First-principles data

With PBEsol, we obtain for ordered PbTe0.5Se0.5 (space group P4/mmm) (remark: doubtful: it includes the strain energy of another functional's geometry) a mixing energy relative to PbSe and PbTe in the Fm-3m structure of 37.61 meV per atom.